First-principles data

[r²SCAN] monoclinic Sm₂Cr₂C₃ (100) (space group C2/m), Sm termination above Cr: work function = 3.24 eV